Calculated properties

formula  space group  system  measured  theory  remark  result
LaZnAl3  I-4m2  -  -  DFT-PBEsol  -  mass density 4.701 g/cm^3; mean nearest-neighbor separation 2.711 Å; a 4.298 Å; unit-cell parameter c 10.91 Å; average first-shell bond length around the Al site 2.589 Å
Sc-Nb-Co compound ScNbCo4  No. 216  -1% biaxial strain parallel to (110)  -  rMS-RPBEl  -  atomic volume 12.5 Å^3/atom
Rb2GaF5 (rubidium gallium fluoride)  No. 123  -  -  DFT-r2SCAN  without LO-TO splitting  highest phonon wavenumber at q = 0 (without LO–TO splitting) 517 cm-1
Pd-Cu compound PdCu3  No. 25  -  -  DFT-PBEsol  -  electron-phonon interaction constant lambda 0.119; electron mean free path at room temperature 32.59 nm
LaO4Sb  No. 65  -  -  PET-OMAD-S (machine-learned potential)  -  bulk modulus 135 GPa
VFe2Ga  Fm-3m  -  -  SCAN  -  atomic volume 11.2 Å^3/atom
BaSe2S  P-421m  -1% uniaxial strain along [100]  -  PET-OMat-S (machine-learned potential)  without LO-TO splitting  highest phonon wavenumber at q = 0 (without LO–TO splitting) 349 cm-1
Au-Pd-In compound AuPdIn2  No. 6  -  -  DFT-PBEsol  doubtful: it relaxed to a cell whose proportions differ from the given one's by over 8%  atomic volume 19.1 Å^3/atom
Cr  Pm-3n  -  Cr (phase not stated): band gap 0 eV (metallic, no gap)  r2SCAN+rVV10  -  theoretical bandgap 0.00 eV
Bi2K2O2SSe  No. 99  -  -  HISS+SOC  -  theoretical bandgap 1.40 eV
rocksaline MgMoN2  -  +0.8% biaxial strain parallel to (11-20)  -  DFT-PBEsol  without LO-TO splitting  highest phonon wavenumber at q = 0 (without LO–TO splitting) 769 cm-1
Ta2MoB4 (tantalum molybdenum boride)  No. 71  -  -  DFT-r2SCAN  -  average DOS within approximately ±0.2 eV of the Fermi level 0.326 states/eV per atom